Calculated properties

crystal  space group  case  theory  E_surf [J m-2]
VMoMnFeAl  R3m  (11-20) facet, 6.1 Å film  SevenNet-0 (machine-learned potential)  2.3